{"compound": "CH3(ads) on (Al,Ir)-terminated IrAl(110) with preadsorbed Al (9.8 nm⁻²)", "system": "slab cell with a surface area of 1.02 nm²", "method": "r2SCAN+rVV10//rev-vdW-DF2", "remark": "the same calculation in rev-vdW-DF2 missed its lab check on clean surfaces; the search may have missed a lower arrangement of the layer", "adsorption energy E_ads (negative = bound) [eV]": -2.84, "weakening of adsorption relative to the clean surface (positive if weaker) [eV]": -0.91}
{"compound": "CH4 on a GaAs(110) slab terminated by one OH per top Ga atom and one H per top As atom", "system": "molecular adsorption, coverage 0.74 nm⁻²", "method": "r2SCAN+rVV10", "remark": "not checked against measurements; the surface is metastable, as it has a lower form", "adsorption energy (negative if bound) [eV]": -0.15}